DFT results

1. reaction H2O2 + Sn(OH)2(CH3)(OSn(OH)2(CH3)) → Sn(OH)3(CH3) + Sn(OH)2(CH3)(OOH) in aqueous solution, 1 mol dm⁻³ in pure water, undissociated forms, no explicit solvent: LC-ωPBE-D3(BJ)/SMD//B3LYP-D4 (remark: checked against only a few measurements) Gibbs energy of reaction at 25 °C -0.4 kJ/mol
2. reaction H2O + [GeF5]⁻ → HF + [GeF4(OH)]⁻ in aqueous solution, 1 mol dm⁻³ in pure water, undissociated forms, no explicit solvent: LC-ωPBE-D3(BJ)/SMD//B3LYP-D4 (remark: checked against only a few measurements; the continuum hydrates HF too weakly) Gibbs energy of reaction at 25 °C 22.8 kJ/mol
3. the aqueous reaction SiF4 + H3PO4 → HF + SiF3(OP(O)(OH)2), undissociated molecules at 1 mol/L in pure water, no explicit solvent: DLPNO-CCSD(T)/CBS//B3LYP-D4 plus ωB97M-V/SMD solvation (remark: checked against only a few measurements; the continuum hydrates HF too weakly) Gibbs energy of reaction at 25 °C 36.9 kJ/mol
4. reaction of HF with SiF3(OSiF3) in water to give SiF4 and SiF3(OH), 1 mol dm⁻³ in pure water, undissociated forms, no explicit solvent: r2SCAN-D4/SMD//B3LYP-D4 (remark: checked against only a few measurements; the continuum hydrates HF too weakly) Gibbs energy of reaction at 25 °C -29.6 kJ/mol
5. reaction HF + Si(OH)3(OB(OH)2) → B(OH)3 + SiF(OH)3 in aqueous solution, 1 mol dm⁻³ in pure water, undissociated forms, no explicit solvent: ωB97M-V/C-PCM//B3LYP-D4 (remark: ωB97M-V favors borates' fluorination far too much, to judge by measurements) Gibbs energy of reaction at 25 °C -41.3 kJ/mol
6. reaction of CH3C(O)OOH with GeF2(GeH3)2 in water to give CH3COOH and GeF2(GeH3)(OGeH3), 1 mol dm⁻³ in pure water, undissociated forms, no explicit solvent: LC-ωPBE-D3(BJ)/SMD//B3LYP-D4 (remark: checked against only a few measurements) Gibbs energy of reaction at 25 °C -379.4 kJ/mol
7. reaction of SiF3(CH3) with NH2OH in water to give CH4 and SiF3(ONH2), 1 mol dm⁻³ in pure water, undissociated forms, no explicit solvent: ωB97M-V/SMD//B3LYP-D4 (remark: checked against only a few measurements) Gibbs energy of reaction at 25 °C -63.3 kJ/mol, electronic energy of reaction -65.1 kJ/mol
8. aqueous reaction H3PO4 + Zn(OH)(OIn(OH)2(H2O))(H2O)2 → Zn(OH)(OP(O)(OH)2)(H2O)2 + In(OH)3(H2O), 1 mol dm⁻³ in pure water, undissociated forms, no explicit solvent: LC-ωPBE-D3(BJ)/SMD//B3LYP-D4 (remark: checked against only a few measurements) Gibbs energy of reaction at 25 °C -15.5 kJ/mol
9. aqueous reaction H2O + H8O12Si4 (SMILES O[Si]1(O)O[Si](O)(O)O[Si](O)(O)O[Si](O)(O)O1) → Si(OH)3(OSi(OH)2(OSi(OH)2(OSi(OH)3))), 1 mol dm⁻³ in pure water, undissociated forms, no explicit solvent: r2SCAN-D4/SMD//B3LYP-D4 (remark: checked against only a few measurements) Gibbs energy of reaction at 25 °C 12.4 kJ/mol
10. the aqueous reaction H2O2 + Si(OH)3(N(SiH3)2) → Si(OH)3(OOH) + SiH3(NHSiH3), undissociated molecules at 1 mol/L in pure water, no explicit solvent: ωB97M-V/C-PCM//B3LYP-D4 (remark: checked against only a few measurements) Gibbs energy of reaction at 25 °C -19.2 kJ/mol
11. the aqueous reaction CH3C(O)OOH + Ge(SiH3)2(OSiH3)2 → CH3COOH + Ge(SiH3)(OSiH3)3, undissociated molecules at 1 mol/L in pure water, no explicit solvent: LC-ωPBE-D3(BJ)/SMD//B3LYP-D4 (remark: checked against only a few measurements) Gibbs energy of reaction at 25 °C -455.0 kJ/mol
12. aqueous substitution reaction between H3PO4 and Ta(O)(OH)2(OTa(O)(OH)2) yielding Ta(O)(OH)2(OP(O)(OH)2) and Ta(O)(OH)3, 1 mol dm⁻³ in pure water, undissociated forms, no explicit solvent: DLPNO-CCSD(T)/CBS//B3LYP-D4 plus ωB97M-V/SMD solvation (remark: checked against only a few measurements) Gibbs energy of reaction at 25 °C 5.4 kJ/mol
13. reaction HF + Si(OH)3(OP(O)(OH)2) → H3PO4 + SiF(OH)3 in aqueous solution, 1 mol dm⁻³ in pure water, undissociated forms, no explicit solvent: ωB97M-V/C-PCM//B3LYP-D4 (remark: checked against only a few measurements) Gibbs energy of reaction at 25 °C -37.4 kJ/mol
14. the aqueous reaction Si(CH3)3(OSiH3) + H2O2 → Si(CH3)3(OOH) + SiH3(OH), undissociated molecules at 1 mol/L in pure water, no explicit solvent: LC-ωPBE-D3(BJ)/SMD//B3LYP-D4 (remark: checked against only a few measurements) Gibbs energy of reaction at 25 °C 24.7 kJ/mol
15. reaction of HF with GeH(OH)(SiH3)2 in water to give GeHF(OH)(SiH3) and SiH4, 1 mol dm⁻³ in pure water, undissociated forms, no explicit solvent: r2SCAN-D4/SMD//B3LYP-D4 (remark: checked against only a few measurements; the continuum hydrates HF too weakly) Gibbs energy of reaction at 25 °C -63.2 kJ/mol
16. reaction of HF with Si(SiH3)3(SiH2OH) in water to give SiH2F(OH) and SiH(SiH3)3, 1 mol dm⁻³ in pure water, undissociated forms, no explicit solvent: DLPNO-CCSD(T)/CBS//B3LYP-D4 plus ωB97M-V/SMD solvation (remark: checked against only a few measurements; the continuum hydrates HF too weakly) Gibbs energy of reaction at 25 °C -133.6 kJ/mol